Calculated properties

compound; space group; system; method; remark; ionization potential (IP) [eV]; measured
Cd₃S₂Se; P3m1; (112̄0) slab, 4.3 Å film; GGA-PBEsol; -; 5.97; -
barium zirconate; I4/mcm; (100) slab, 9.0 Å film; PBE0@PBE; -; 7.42; -
chalcopyrite AgGaSe2; I-42d; (110) surface, 4.2 Å film; r²SCAN; -; 6.29; -
ScGa2Al3N6; C2/m; (010) surface, 8.9 Å film; PBE0; -; 5.94; -
wurtzite InAs; P63mc; (10-10) surface, 7.4 Å film; r²SCAN+rVV10; -; 5.16; InAs (F-43m): ionisation energy 5.31 eV (photothreshold)
In₃NP₂; P3m1; (112̄0) slab, 7.9 Å film; r²SCAN; -; 5.40; -
Si₃GeSn₂; P3m1; (112̄0) slab, 4.1 Å film, hydrogen-capped; PBE+D3; -; 5.03; -
Sn3SSe5; -; sheet; r²SCAN; doubtful; 6.33; -